First-principles data

Cd2Al2Se5 [P-3m1] / r2SCAN / mean electron effective mass: 0.17 electron masses
full-Heusler ScPd₂Sn, under uniaxial strain of +3% in the [001] direction / LDA / density of states within about 0.2 eV of the Fermi level: 0.504 states/eV per atom / mean Fermi velocity: 4.743 10⁵ m/s
Sc2SbTe [P4/mmm] / LDA (remark: without LO-TO splitting) / highest zone-center phonon frequency: 232 cm⁻¹
In₂AlNAs₂ [P3m1, #156] / HSE06 / density of states within about 0.2 eV of the Fermi level: 0.065 states/eV per atom / shear modulus (Hill average): 32.47 GPa / Young's modulus (Hill average): 85.50 GPa / elastic constant C11: 121.2 GPa / elastic constant C12: 54.75 GPa / elastic constant C13: 47.10 GPa